Computed values

| Crystal | Symmetry | System | Functional | Atomization energy per atom [eV atom⁻¹] | experimental value |
|---|---|---|---|---|---|
| Os2Si3 | Pbcn | structure from r2SCAN relaxation | RPA | 6.55 | - |
| wulfenite (PbMoO4) | I4_1/a | - | r²SCAN+rVV10 | 5.42 | - |
| Cs2NaBiCl6 | Fm-3m | - | r2SCAN | 3.13 | - |
| VAu2 | Cmcm | - | r2SCAN | 4.01 | - |
| chalcopyrite CuAlTe2 | - | - | r2SCAN | 3.43 | - |
| Bi2Hg3S2Cl8 | C2/m | - | r²SCAN+rVV10 | 2.53 | - |
| BaAg2SnS4 | I222 | - | r2SCAN | 3.79 | - |
| brucite Mg(OH)2 | P-3m1 | - | r²SCAN+rVV10 | 4.35 | cohesive energy 2007 kJ/mol (standard enthalpy of atomization) |
| marshite (CuI) | - | based on the r²SCAN-rVV10 crystal structure | diffusion Monte Carlo | 2.63 | cohesive energy 125 kcal/mol, or 2.71 eV per atom (thermochemical cycle) |
| defect chalcopyrite CdGa2S4 | - | - | r2SCAN | 3.50 | - |
| La3LuSe6 | Pnnm | - | r2SCAN | 5.43 | - |
| Co2TiGa | Fm-3m | on the r2SCAN structure | RPA | 4.36 | - |
| ThOS | P4/nmm | - | r2SCAN | 7.27 | - |
| ferroelectric Sn2P2S6 | - | - | r2SCAN | 3.50 | - |
| Na2Be4(B2O5)(BO3)2 | P1 | - | r2SCAN | 6.17 | - |
| α-Bi2O3 | P21/c | - | r2SCAN | 3.90 | cohesive energy 1735.6 kJ/mol (298 K, enthalpy of atomisation at 298.15 K) |
| AsI3 | R-3 | based on the r²SCAN-rVV10 crystal structure | RPA | 1.78 | cohesive energy 1.76 eV per atom (heats of formation) |
| RuO2 | Pa-3 | - | r2SCAN | 5.11 | RuO2 (P42/mnm): cohesive energy 5.02 eV per atom (heats of formation) |
| B2 RhAl | Pm-3m | - | r2SCAN | 5.68 | - |
| MgFe2O4 | Imma | - | r2SCAN | 5.28 | - |
| B2 HfRu | Pm-3m | - | r2SCAN | 7.24 | - |
| KYbSiS4 | P2_1 | - | r²SCAN+rVV10 | 4.41 | - |
| CsCl-type LaAg | Pm-3m | - | r²SCAN+rVV10 | 3.94 | - |
| Ba2BiFeS5 | Pnma | - | r²SCAN+rVV10 | 4.49 | - |
| fluorite-type HgF2 | - | structure from r2SCAN relaxation | RPA | 2.13 | cohesive energy 2.25 eV per atom (heats of formation) |
| KEuPSe4 | P2_1/m | - | r2SCAN | 3.52 | - |
| cubic CdTe | - | - | r²SCAN+rVV10 | 2.43 | cohesive energy 2.08 eV per atom (β, 298 K) |
| kamiokite (Fe2Mo3O8) | - | - | r2SCAN | 5.64 | - |
| B1 CdO | - | structure from r2SCAN relaxation | AFQMC | 3.22 | cohesive energy 148 kcal/mol |
| rock-salt KCl | Fm-3m | - | r2SCAN | 3.30 | cohesive energy 3.23 eV per atom (fcc) |
| claudetite I (As2O3) | - | - | r2SCAN | 4.12 | cohesive energy 4.1007 eV per atom (claudetite, 0 K) |
| tetragonal PtS | - | - | r2SCAN | 4.86 | cohesive energy 921 kJ/mol (heats of formation) |